DFT results

r²SCAN gives the Zr2Pt2GaBi (101) surface in I-42d (a half-occupied layer of Pt termination above ZrBi) a surface formation energy of 1.61 J/m².

r²SCAN gives the (100) surface of Ta4WMn in P4/mmm (ending in half a plane of Ta2Mn over Ta2W) a surface formation energy of 3.33 J/m².

r²SCAN predicts that the low-temperature LaIr2Si2 (103) surface (Ir termination above Si) has a surface formation energy of 1.56 J/m².

r²SCAN gives the Y2AgAu3Al4 (001) surface in P-4m2 (a half-occupied layer of AgAu termination above Al) a surface formation energy of 1.40 J/m².

r²SCAN+rVV10 predicts that the (001) surface of Mg2Cd3Se5 in I-4m2 (ending in half a plane of Cd over Se, Mg, Se, Cd, Se and Cd) has a surface formation energy of 0.63 J/m².

r²SCAN gives the SrGa4 (101) surface in I4/mmm (a half-occupied layer of Sr termination above Ga) a surface formation energy of 0.81 J/m².

r²SCAN gives the Lu2In (11-20) surface in P6_3/mmc (Lu2In termination above Lu2In) a surface formation energy of 1.04 J/m².

r²SCAN+rVV10 gives the (001) surface of NaInI4 in P21/c (ending in I over I and Na) a surface formation energy of 0.13 J/m².

r²SCAN predicts that the CaLaTi2O6 (010) surface in Pmn2_1 (2 O termination above Ca) has a surface formation energy of 1.29 J/m².

r²SCAN predicts that the lanthanum monogermanide (010) surface in Cmcm (La termination above 2 Ge) has a surface formation energy of 0.93 J/m².

r²SCAN+U predicts that the β-RbMnCl3·2H2O (021) surface (ClH termination above RbMnClH2O2) has a surface formation energy of 0.16 J/m².

r²SCAN+rVV10 predicts that the Cr4GeTe8 (110) surface in F-43m (Te (out of CrTe2) termination above CrTe (out of CrTe2) and Cr2GeTe4) has a surface formation energy of 0.56 J/m².

r²SCAN gives the Ba2SrO3 (10-12) surface in P-3m1 (Ba2SrO3 termination above Ba2SrO3) a surface formation energy of 0.44 J/m².

r²SCAN predicts that the Ba5Ti2N6 (001) surface in P-1 (Ba termination above Ba and BaN) (remark: The ionisation energy lies outside the usual range, so it may be wrong) has a surface formation energy of 0.49 J/m².

r²SCAN gives the (010) surface of Ca2B6O11 in P21/c (ending in O over Ca, O and BO) a surface formation energy of 0.93 J/m².

r²SCAN predicts that the ZrSi2-type hafnium disilicide (010) surface (Si termination above Hf) has a surface formation energy of 1.83 J/m².